First-principles data

With r2SCAN+rVV10, we obtain for the band of the skeletal bend at C bonded to O and Ru (mixed with the skeletal bend at Ru bonded to two C and three O; torsion of OH bonded to Si; the lower in wavenumber of 2 such; one mode per cell) at the reacting site after the step O-Ru(C5H5)(CO)2* + H2O → O-Ru(OH)(CO)2* + CpH (earlier: RuCpEt(CO)2 binds at O-H and loses Et as C2H6) on α-cristobalite SiO₂(101) surface with 4.9 single silanol groups per nm² (in-plane cell area of 1.6 nm²) (remark: such values missed their lab check in r2SCAN+rVV10; the product may have lower forms; less sure, as it couples to atoms that were held) a harmonic wavenumber of 468 cm-1 and a harmonic wavenumber with D in place of H of 463 cm-1.